DFT results

Task: estimate the the study of a defect in HSE06 (with r2SCAN+rVV10's lattice and size correction) result for the point defect $\mathrm{S_{As}}$ in GaAl$_{4}$As$_{5}$ [I$\bar{4}$, no. 82].
Answer: sulfur donor binding energy below the conduction band edge with the HSE06 hybrid functional 0.09 eV, defect acceptor ionization energy E$_{A}$ − E$_{V}$ calculated with HSE06 1.98 eV and HSE06 ionization energy of the deepest defect level, measured from the nearer band edge 0.09 eV